DFT results

Formula & Symmetry & Functional & Result \\
\hline
Sc$_{2}$WAl$_{3}$ & No. 166 & GGA-PBEsol & fully quasi-harmonic average linear thermal expansivity at 300 K using the PBEsol functional 9.4 10⁻⁶/K; degree of cancellation of the positive part of the thermal expansion by negative-γ phonon modes at 300 K with the PBEsol functional 0.00 % \\
Ba$_{2}$LaIn$_{4}$B$_{4}$N$_{4}$ & No. 187 & GGA-PBEsol & fully quasi-harmonic average linear thermal expansivity at 300 K using the PBEsol functional 16.8 10⁻⁶/K; degree of cancellation of the positive part of the thermal expansion by negative-γ phonon modes at 300 K with the PBEsol functional 0.00 %; PBEsol minimum directional coefficient of linear thermal expansion α$_{min}$ at 300 K -0.7 10⁻⁶/K; highest principal thermal expansivity at 300 K calculated with the PBEsol functional 43.9 10⁻⁶/K \\